Q: What does PBEsol on r²SCAN+rVV10 geometries give for the Cr(111)/w-Al₀.₇₅Sc₀.₂₅N(0001)/Cr(111) capacitor in short circuit (8-cation-layer monodomain film, minority cations ordered in zigzag chains, sharp interfaces, bcc Cr electrodes strained to the film lattice) (remark: the same calculation in r2SCAN+rVV10 missed its lab check; the electrode is strained by up to 7.1%; an electrode reconstructed; sensitive to spin; includes any change in the interface's bonding)?
A: The change in electron barrier height on polarisation reversal (pointing away from the electrode minus towards it) is -0.05 eV.

Task: estimate the optB88-vdW//rev-vdW-DF2 result for the cyclo-C(C)CHCHCHCH adsorption structure on Ru(0001) (remark: the same calculation in rev-vdW-DF2 missed its lab check).
Answer: ΔE_form (ref. CH₄(g) and H₂(g)) 5.36 eV

Q: What does DFT (PBEsol) give for polar orthorhombic (Pca21) Hf₀.₅Zr₀.₅O₂ with Dy on 6.25% of the cation sites and compensating vacancies on 1.56% of the O sites (no applied stress, random alloy modelled by one Hf₁₅Zr₁₅Dy₂O₆₃ SQS, single-domain, axis convention: 1 the longest axis, 3 parallel to P on the fluorite-referenced branch) (remark: not checked against measurements)?
A: The e33 is -1.35 C m⁻², the e31 is -1.25 C m⁻², the e32 is -1.50 C m⁻², the e15 is -0.19 C m⁻² and the e24 is 0.69 C m⁻².

Q: What does ωB97M-V/SMD//B3LYP-D4 give for the water-induced splitting of the Si–N linkage of Si(NH₂)₂F-NHSiH₃ (a molecular model of silicon nitride) in aqueous media (associative route in pure H₂O, 3 explicit waters in addition to the reactants) (remark: this method missed its lab check)?
A: The electronic energy of the reactant complex relative to the isolated reactants is -35.1 kJ mol⁻¹, the electronic energy of TS1 (Si–O bond formation) relative to the isolated reactants is -17.9 kJ mol⁻¹, the first-intermediate (adduct) electronic energy relative to the free reactants is -24.8 kJ mol⁻¹, the electronic energy of TS2 (3 H transfers) relative to the separated reactants is 4.3 kJ mol⁻¹, the electronic energy of the second intermediate (adduct) relative to the isolated reactants is -91.8 kJ mol⁻¹ and the third-step (H transfer) transition-state electronic energy relative to the reactants at infinite separation is -24.0 kJ mol⁻¹.